* Pn-3m SiC2N4(100) on P42/mnm SnO2(110), fit 2: r2SCAN+rVV10 ideal work of separation (W_sep) 2.10 J m⁻², shortest distance across the interface 1.66 Å, interface dipole barrier 2.08 eV
* NaCl-type TbAs(100)/monoclinic TaSb2(20-1) stack: r2SCAN+rVV10 ideal work of separation (W_sep) 0.805 J m⁻², shortest distance across the interface 2.75 Å, work function difference (TbAs minus TaSb2) -0.909 eV
* P6/mmm YSi2(11-20) on F-43m GaAs(111)B: r2SCAN+rVV10 (remark: this method failed a lab check: work of separation) ideal work of separation (W_sep) 1.39 J m⁻²
* orthorhombic CaTiO3(100)/cubic pyrochlore Ca2Ta2O7(110) stack: r2SCAN+rVV10 ideal work of separation (W_sep) 0.855 J m⁻², shortest distance across the interface 2.16 Å, interface dipole barrier 0.115 eV
* tetragonal Zr2Ni(211)/cubic PtAl(110) stack: r2SCAN+rVV10 ideal work of separation (W_sep) 4.01 J m⁻², shortest distance across the interface 2.46 Å, work function difference (Zr2Ni minus PtAl) -0.876 eV
* R-3m PdCoO2(01-12) on P63/mmc Cr2AlC(10-10): r2SCAN+rVV10 ideal work of separation (W_sep) 2.49 J m⁻², shortest distance across the interface 1.89 Å, work function difference (PdCoO2 minus Cr2AlC) 0.586 eV
* tetragonal CuAlSe2(110)/cubic ScPtSb(110) stack: r2SCAN+rVV10 ideal work of separation (W_sep) 1.05 J m⁻², shortest distance across the interface 2.43 Å, interface dipole barrier 0.671 eV
* P-3m1 BaMg2P2(0001) on F-43m InP(111)A, fit 3: r2SCAN+rVV10 ideal work of separation (W_sep) 1.34 J m⁻², shortest distance across the interface 2.58 Å, interface dipole barrier -0.819 eV
* tetragonal TiAl3(112)/monoclinic HfO2(10-1) stack: r2SCAN+rVV10 (remark: this method failed a lab check: work of separation) ideal work of separation (W_sep) 1.32 J m⁻²
* hexagonal Zr3Al3C5(0001)/tetragonal SrHCl(001) stack: r2SCAN+rVV10 (remark: this method failed a lab check: work of separation) ideal work of separation (W_sep) 0.500 J m⁻²
* hexagonal NbSe2(0001)/hexagonal NbN(10-10) stack, coincidence cell 2: r2SCAN+rVV10 ideal work of separation (W_sep) 0.507 J m⁻², shortest distance across the interface 3.12 Å, work function difference (NbSe2 minus NbN) 0.156 eV
* Fm-3m HfB12(100) on Fm-3m Al(100): r2SCAN+rVV10 ideal work of separation (W_sep) 3.01 J m⁻², shortest distance across the interface 2.14 Å, work function difference (HfB12 minus Al) 0.223 eV